- AgCuAl3 (I4mm): SevenNet-0 (machine-learned potential) average volume per atom 15.4 Å3/atom
- BNi6Y2 (No. 225): r2SCAN average volume per atom 13.0 Å3/atom
- CdLi2SiTe4 (No. 121): rev-vdW-DF2 average volume per atom 30.4 Å3/atom
- LiH4AsCO3 (No. 14): r2SCAN+rVV10 average volume per atom 10.3 Å3/atom
- CaTi2WO8 (C2/m): r2SCAN average volume per atom 12.0 Å3/atom
- Ag2CaLa2SrTe6 (No. 6): TM average volume per atom 31.6 Å3/atom
- IrNbSr (No. 129): PET-OMat-S (machine-learned potential) average volume per atom 26.0 Å3/atom
- CHf5N4 (No. 139): PBEsol average volume per atom 11.6 Å3/atom
- Gd2InPd6 (No. 164): MACE-MPA-0 (machine-learned potential) average volume per atom 19.6 Å3/atom
- Pb5STe4 (No. 12): HSE06 average volume per atom 32.8 Å3/atom
- Ag5La4Sr (No. 123): PET-MAD-S 1.6 (machine-learned potential) average volume per atom 27.8 Å3/atom
- LaI3 (Cmcm): r2SCAN+D3(BJ) average volume per atom 39.4 Å3/atom
- LaNiAs2 (P4/nmm): PET-OMat-S (machine-learned potential) average volume per atom 20.5 Å3/atom
- Zr2TiSiO8 (Pm): rigid-ion Morse (force field) (remark: doubtful: it relaxed to a cell whose proportions differ from the given one's by over 8%) average volume per atom 11.8 Å3/atom
- AlAs7Ga5In2Sb (No. 6): MACE-MPA-0+D3(BJ) (machine-learned potential) average volume per atom 24.9 Å3/atom
- MgSb4Sr4Zn (No. 8): r2SCAN average volume per atom 33.3 Å3/atom